According to rev-vdW-DF2, the CFO adsorbate on Ir(100) has a shortest interfacial O–Ir bond, adsorbate O to surface Ir of 2.15 Å, a shortest interfacial C–Ir bond, adsorbate C to surface Ir of 1.97 Å, an intramolecular O–C bond length of the adsorbed species of 1.25 Å and an intramolecular C–F bond length of the adsorbed species of 1.34 Å.